With HSE06, we obtain for NaBiZr2O6 [Imm2] a volume of 13.4 Å³/atom. With HSE12, we obtain for SrTiF6 [Fm-3m] (on the lattice of SrSnF6) a calculated minimum direct band gap of 7.671 eV. With HSE06, we obtain for ordered AlP0.4As0.6 [I-4m2] (pressurized to 3 GPa) a calculated energy band gap of 2.06 eV. With GGA-PBEsol, we obtain for KSmSe2 [R-3m] (pressurized to 0.5 GPa) a magnetization M of 1.25 μB per atom. With GFN1-xTB (tight binding), we obtain for GeSiC [Imm2] (uniaxial [100] strain of +3%, laterally clamped) a lowest Γ-point phonon frequency excluding acoustic modes (imaginary reported as negative) of 101.8 cm⁻¹. With PET-MAD-S 1.6 (machine-learned potential), we obtain for CaMg2Ag2 [I4/mmm] a volume of 23.3 Å³/atom. Calculations on ordered MgS0.6Se0.4 [Cm] ((001) in-plane biaxial strain of +1.2%) with GGA-PBEsol yield a lowest Γ-point phonon frequency excluding acoustic modes (imaginary reported as negative) of 65.63 cm⁻¹, a mean electronic dielectric constant ε∞ of 4.415 and a direction-averaged n(0) of 2.101. Calculations on TaMoCo2 [Pmmm] with HSE06 (remark: doubtful: it includes the strain energy of another functional's geometry) yield a formation energy from the elements of 0.36 eV atom⁻¹.